First-principles data

Q: What does r²SCAN+SOC give for B2 TiRh (remark: not checked against measurements; the lattice has imaginary phonons at 295 K in one or more functionals)?
A: The combined area of the spin-up and spin-down Fermi surfaces is 55.6 Å⁻², the v_F (Fermi-surface average) is 4.16 ×10⁵ m/s and the g(E_F), electronic density of states per atom at the Fermi level is 1.35 states/(eV atom).

Q: What does PBE0-D3(BJ) give for the gas-phase reaction MoCpMe(CO)3 → MoMe(CO)3 + Cp (remark: not checked against measurements)?
A: The bond-breaking enthalpy at 298 K is 398.1 kJ mol⁻¹ and the entropy of reaction at 298 K and 1 bar is 224 J/(mol K).

Q: What does scalar-relativistic r²SCAN give for a neutral C atom interacting with a neutral Ru atom in vacuum (minimum-energy electronic state among those found)?
A: The ΔE from the lowest to the next-lowest electronic configuration found at R = 0.15 Å is 0.24 eV, the ΔE from the lowest to the next-lowest electronic configuration found at R = 0.2 Å is 0.42 eV, the ΔE from the lowest to the next-lowest electronic configuration found at R = 1.1 Å is 0.77 eV, the ΔE from the lowest to the next-lowest electronic configuration found at R = 1.2 Å is 0.49 eV, the ΔE from the lowest to the next-lowest electronic configuration found at R = 1.3 Å is 0.25 eV and the ΔE from the lowest to the next-lowest electronic configuration found at R = 1.4 Å is 0.04 eV.

Task: estimate the ωB97X-D3(BJ) result for gaseous MoHF3 (name: trifluorohydridomolybdenum).
Answer: Mo–H interatomic distance 1.651 angstrom, centre-to-ligand Mo–F distance 1.845 angstrom, F–Mo–F angle 118 ° and F-Mo-H bond angle 98 °

Q: What does r²SCAN-D4//ωB97X-D3(BJ) give for the gas-phase dissociative electron attachment e⁻ + TaCl4(OEt) → TaCl4 + OEt⁻ (remark: not checked against measurements)?
A: The reaction threshold energy from thermochemistry at 0 K is 2.53 eV.

Q: What does r2SCAN meta-GGA give for an In atom (bonded to 5 O; 3.39 Å from the defect) at an O vacancy holding one H (charge -1; as H on metal; the missing O was bonded to 3 Ga; nearest metals Ga at 1.9 Å, Ga at 2.4 Å, Ga at 2.5 Å, Ga at 2.7 Å and Zn at 3.4 Å) in a-InGaZnO4 model prepared by cooling at 3 K/ps (remark: such values missed their lab check, which had only other elements; a learned potential made the glass; it may ionize in a larger cell; metals trap two of the electrons, and in HSE06 such forms are almost never as stable as charge +1)?
A: The C_Q(¹¹⁵In) is -357 MHz and the asymmetry η_Q of the quadrupole coupling tensor is 0.89.

Task: estimate the HSE06 on r²SCAN geometries result for heavily doped InP (F-43m) with 3.7% substitution of P by S ([S] = 7.3×10²⁰ cm⁻³) (periodic dopant array, charge state q = 0, cell fixed to the undoped r2SCAN+rVV10 lattice, no SOC) (remark: not checked against measurements).
Answer: VBM shift upon doping, with host-core alignment -0.070 eV, spectral weight retained by the valence band edge 97 %, fraction of the valence band edge state on sulfur 1.1 %, dopant-induced CB edge shift (host-core reference) -0.193 eV, spectral weight retained by the conduction band edge 91 % and sulfur character of the conduction band edge 3.5 %

Task: estimate the PBE0-D3(BJ)//ωB97X-D3(BJ) result for the GaClI⁻ + I dissociation channel of electron attachment to an isolated GaClI2 molecule (remark: not checked against measurements).
Answer: reaction threshold energy from thermochemistry at 0 K -0.21 eV

Task: estimate the LAK on r²SCAN geometries result for an O atom (bonded to 2 Ga and 1 Zn; 3.02 Å from the defect) at an O vacancy holding one H (charge -1; as H on metal; the missing O was bonded to 2 In and 2 Zn; nearest metals Zn at 1.5 Å, Zn at 2.1 Å, In at 2.5 Å, In at 2.5 Å and In at 2.9 Å) in amorphous In-Ga-Zn-O (In:Ga:Zn = 2:1:1) (remark: such values missed their lab check; a learned potential made the glass; it may ionize in a larger cell; metals trap two of the electrons, and in HSE06 such forms are almost never as stable as charge +1; includes a lasting rearrangement of the glass).
Answer: ¹⁷O C_Q 2.55 MHz

Task: estimate the LAK on r²SCAN geometries result for an In atom (with a share of the trapped electrons; neighbours O at 2.13, 2.17 and 2.30 Å; nearest metal Ga at 2.59 Å; 5.25 Å from the defect) at an O vacancy holding one H (charge -1; as H on metal; the missing O was bonded to 2 In and 1 Ga; nearest metals In at 2.0 Å, In at 2.3 Å, Ga at 2.4 Å, Ga at 3.0 Å and Zn at 3.5 Å) in amorphous In-Ga-Zn-O (In:Ga:Zn = 3:1:2) (remark: such values missed their lab check, which had only other elements; a learned potential made the glass; metals trap two of the electrons, and in HSE06 such forms are almost never as stable as charge +1).
Answer: C_Q(¹¹⁵In) -419 MHz and asymmetry η_Q of the quadrupole coupling tensor 0.58

Task: estimate the LAK on r²SCAN geometries result for heavily Be-doped GaN (P6₃mc) at a doping level of 6.1×10²⁰ cm⁻³ (1.39% of Ga replaced) (neutral dopants arranged periodically, fixed undoped r2SCAN cell, without spin-orbit interaction) (remark: not checked against measurements).
Answer: Fermi level position below the valence band maximum 0.092 eV and E_C − E_F 2.778 eV

Q: What does HSE06 on r²SCAN geometries give for an In atom (neighbours O at 2.09, 2.16, 2.17 and 2.17 Å; nearest metal Zn at 2.99 Å; 1.67 Å from the defect) with the most spin in its sphere at an O vacancy (charge +1; the missing O was bonded to 2 In and 2 Zn; nearest metals In at 1.7 Å, Zn at 2.2 Å, Zn at 2.5 Å, In at 2.6 Å and Zn at 2.9 Å) in amorphous indium-zinc oxide (1:2 In:Zn) (remark: a learned potential made the glass; it may ionize in a larger cell; this form is never the stable one in HSE06)?
A: The s-channel spin population in the atom's projector augmented-wave sphere is 0.103 electrons, the atomic p spin population (PAW sphere) is 0.082 electrons and the local d spin magnetization in the PAW sphere is 0.010 electrons.

Task: estimate the PBEsol ΔSCF on r²SCAN+rVV10 geometries result for a Cl atom (in Cl4MoO; bonded to Mo; one of 3 alike) of reacted MoOCl4 (split into Cl3MoO (on O) and Cl (on Hf)) on HfO2 (amorphous, 6.7 surface OH per nm²) (0.84 nm⁻² coverage) (remark: its lab check passed, but had no case like this; one small patch, and a learned potential made the glass; other products may be lower; less sure, as electrons probably drifted into a level that the hole pulls down).
Answer: Cl 2p3/2 XPS binding energy referred to the vacuum level of the surface before adsorption and calibrated to a single measured peak 202.99 eV

Task: estimate the PBEsol ΔSCF on r²SCAN geometries result for an O atom (bonded to 3 Al at 1.78 to 1.82 Å; 2.7 Å from the defect's centre; 3.8 Å into the amorphous Al2O3 from the electrode's outer plane) at an O vacancy (3.9 Å into the amorphous Al2O3 from the electrode's outer plane) in a stack of metal-insulator-metal stack (amorphous Al2O3, TiN(001) electrodes, O excess of 5.2 atoms/nm²) (remark: atoms' shifts narrowly missed their lab check; one small model of the interface; the stack has a lower, rebuilt form; the shift's zero is unsure by a few tenths of an eV).
Answer: O 1s binding energy minus its average over sites 3 to 5.5 Å from the metal in amorphous Al2O3 without the defect 0.96 eV, O 1s initial-state BE shift relative to the average for atoms between 3 and 5.5 Å from the metal in pristine amorphous Al2O3 0.88 eV and final-state contribution to the O 1s core-level shift relative to the average line 3 to 5.5 Å from the metal in defect-free amorphous Al2O3 0.08 eV

Task: estimate the r²SCAN+rVV10 result for the etch step *ReCl4 + *Cl → ReCl5(g) (the Re is an adatom, and takes Cl from the terrace) on (0001) surface of rhenium carrying 5.7 Cl per nm² on the terrace (surface unit cell of 1.05 nm²) (remark: not checked against measurements; a structure isn't fully relaxed).
Answer: reaction energy excluding product desorption 0.29 eV and reaction energy to the adsorbed product in its lowest form found -0.01 eV

Task: estimate the harmonic transition-state theory on RPBE//rev-vdW-DF2 result for the surface dissociation step Al(C2H5)Cl2* + * → Al(C2H5)Cl* + Cl* on Al/Ni-terminated NiAl(110) (remark: the saddle has no imaginary mode on a rigid slab).
Answer: log10 of the forward rate constant in s⁻¹ at 200 °C 8.3, log10 of the forward rate constant in s⁻¹ at 300 °C 9.1, log10 of the forward rate constant in s⁻¹ at 400 °C 9.6, log10 of the backward rate constant in site⁻¹ s⁻¹ at 300 °C and unit coverages 12.2 and log10 of the reactive sticking probability at 300 °C -3.6

Q: What does PBE0-D3(BJ)//ωB97X-D3(BJ) (ωB97X-V for some structures) give for the gas-phase reaction Ru(tmm)(CO)2 + C6H5OH → RuH(OC6H5)(tmm)(CO)2 (second reactant: a molecular model of a phenolic hydroxyl; surface modeled: an oxidised carbon mask, or a resist; tmm: trimethylenemethane) (remark: not checked against measurements; a species has a lower, rearranged form; a species is a high-lying triplet, not what would really form)?
A: The reaction enthalpy ΔH_r (298 K) is 141.8 kJ mol⁻¹.

Task: estimate the r2SCAN meta-GGA result for a silicon-for-ruthenium substitution in ruthenium aluminide [Pm-3m].
Answer: q_Bader(Si) -0.90 e, Si site moment, m(Si) 0.0 μB, trace of the relaxation volume tensor 1.0 Å^3, closest Si-Al contact 2.71 angstrom and closest Si-Ru contact 2.87 angstrom

Task: estimate the HSE06 on r²SCAN geometries result for an In atom (bonded to 5 O; to 6 O without the defect; 4.00 Å from the defect) at an O vacancy (charge +2; the missing O was bonded to 3 In; nearest metals In at 2.2 Å, In at 2.9 Å, In at 3.0 Å, Zn at 3.1 Å and Ga at 3.6 Å) in amorphous In-Ga-Zn-O (In:Ga:Zn = 2:1:2) (remark: such values missed their lab check, which had only other elements; a learned potential made the glass; the sign means little, as η is near 1).
Answer: C_Q(¹¹⁵In) 201 MHz

Task: estimate the r²SCAN+rVV10 on rev-vdW-DF2 geometries result for an ordered monolayer of the amine C8H19N (R-NH2 → RNH2*, R = octyl) on bare Cu(111) (5.21 molecules per nm², 2 per cell) (remark: not checked against measurements).
Answer: work function of the bare surface 4.95 eV

Task: estimate the r²SCAN+rVV10 result for the reaction ZrCp(NMe2)3 → Zr(C5H5)(NMe2)2* + NMe2* (ZrCp(NMe2)3 = (cyclopentadienyl)tris(dimethylamido)zirconium) on bare W(110) (1.13 nm² cell) (remark: crowded by its periodic images).
Answer: Zr–N separation at the saddle point for the bond that breaks 2.83 angstrom and lower limit of the transition-state imaginary frequency 123 cm-1

Task: estimate the BEEF-vdW on rescaled rev-vdW-DF2 geometries result for Br in place of one Ni atom in the top plane of the ferromagnetic Ni(111) surface (Br shifts off the site during geometry optimization) (remark: the same calculation in rev-vdW-DF2 missed its lab check on pure metals).
Answer: formation energy of substitutional Br on the Ni site, with μ_Br from gas-phase HBr − ½ H2 and μ_Ni from ferromagnetic bulk Ni -0.60 eV and segregation energy E_seg with respect to the same type of site at a depth of 4.0 Å (negative if this site is favoured) -3.51 eV

Task: estimate the RPBE-D3//r²SCAN+rVV10 result for B2H6 adsorbed at the hydroxylated (001) surface of anatase TiO2, with a terminal OH density of 4.7 nm⁻² (coverage 0.78 × 10¹⁴ cm⁻², molecular state) (remark: not checked against measurements; the real surface's reconstruction is left out).
Answer: E_slab+ads − E_slab − E_ads,free -0.35 eV

Task: estimate the rev-vdW-DF2//r²SCAN+rVV10 result for the reaction [C2H3O2]* + MoO2Br2 → Br* + [C2H3O2]MoO2Br at a full inhibitor layer of acetic acid (bound by AcOH + NH2* → C2H3O2* + NH3; 4.3 per nm²), less one molecule per cell, on amorphous Si3N4 with 4.3 NH2 and 4.3 NH per nm² (1.16 nm² cell) (remark: not checked against measurements; from a constrained structure, not a true saddle; its edge-sharing tetrahedra may be unusually reactive; one patch of a glass that a learned potential made; the slab has a lower form).
Answer: E_TS − E(separated reactants) 0.88 eV and activation energy E_a referenced to the adsorbed state 1.95 eV

Q: What does r²SCAN+rVV10 give for F adatom on free-standing monolayer GaS?
A: The preferred charge state when the Fermi level lies at the middle of the band gap is 0.00 e.

Task: estimate the scalar-relativistic MP2 result for a neutral Mg atom interacting with a neutral Hf atom in vacuum (ΔE = E_pair − ΣE_atom, lowest electronic state identified) (remark: not checked against measurements; lacks spin-orbit coupling, which matters here; less sure, as one determinant describes the pair poorly).
Answer: potential energy of interaction with the atoms 2.4 Å apart 1.034 eV and potential energy of interaction with the atoms 2.6 Å apart 0.838 eV

Q: What does binary-encounter-Bethe (BEB) theory on Hartree-Fock orbitals with an ωB97M-V threshold give for gaseous SeHF (name: fluorohydridoselenium) (remark: not checked against measurements)?
A: The electron-impact total ionization cross section (TICS) at 70 eV is 5.04 Å², the electron-impact total ionization cross section (TICS) at 100 eV is 4.95 Å², the electron-impact total ionization cross section (TICS) at 200 eV is 4.01 Å², the electron-impact total ionization cross section (TICS) at 500 eV is 2.41 Å² and the electron-impact total ionization cross section (TICS) at 1000 eV is 1.47 Å².

Task: estimate the ωB97M-V//ωB97X-D3(BJ) result for the gas-phase dissociative electron attachment e⁻ + GeMe3(SiH3) → GeMe3⁻ + SiH3 (remark: not checked against measurements).
Answer: reaction threshold energy from thermochemistry at 0 K 1.93 eV

Task: estimate the PBE0-D3(BJ)//ωB97X-D3(BJ) result for the reactant complex of the gas-phase reaction HfCpCl3 + SiH3OH → Hf(OSiH3)Cl3 + CpH (singlet; second reactant: a molecular model of a lone silanol, in its smallest model; surface modeled: silica) (remark: not checked against measurements).
Answer: ΔH_298 with respect to the isolated reactants -42.2 kJ mol⁻¹

Q: What does r²SCAN+rVV10//rev-vdW-DF2 give for atomic boron adsorbed as a layer on Ru(10-11) (0.93 nm² surface supercell)?
A: The average formation energy per adsorbate at a coverage of 1.1 nm⁻², relative to gas-phase BH3 and H2 is -2.43 eV, the average formation energy per adsorbate at a coverage of 4.3 nm⁻², relative to gas-phase BH3 and H2 is -2.22 eV, the average formation energy per adsorbate at a coverage of 7.6 nm⁻², relative to gas-phase BH3 and H2 is -1.98 eV, the average formation energy per adsorbate at a coverage of 11.9 nm⁻², relative to gas-phase BH3 and H2 is -1.72 eV, the average formation energy per adsorbate at a coverage of 15.1 nm⁻², relative to gas-phase BH3 and H2 is -1.60 eV and the average formation energy per adsorbate at a coverage of 17.3 nm⁻², relative to gas-phase BH3 and H2 is -1.56 eV.

Q: What does r²SCAN+rVV10 give for Mg-doped polar orthorhombic HfO2 (Pca2₁) with Mg on 3.12% of cation sites and charge-compensating vacancies on 1.56% of O sites (on a (111) polar-phase template at -2% epitaxial strain, in its own energetically favored orientation, one Hf31MgO63 quasirandom configuration) (remark: not checked against measurements)?
A: The shortest pseudocubic lattice parameter is 4.987 angstrom, the intermediate-length cell edge in the pseudocubic setting is 5.022 angstrom and the longest pseudocubic axis is 5.178 angstrom.

Task: estimate the r²SCAN ΔSCF on r²SCAN+rVV10 geometries result for a surface Al atom (bonded to 3 O, and to S of the adsorbate; 0.3 Å above the adsorbate-free surface's top heavy atom) beside intact adsorbed MeSH on pristine α-Al2O3(0001) (0.73 nm⁻² coverage) (remark: its lab check passed, but had no case like this; its calibration, in a metal, may not carry over).
Answer: Al 2p3/2 XPS binding energy referred to the vacuum level of the surface before adsorption and calibrated to a single measured peak 78.41 eV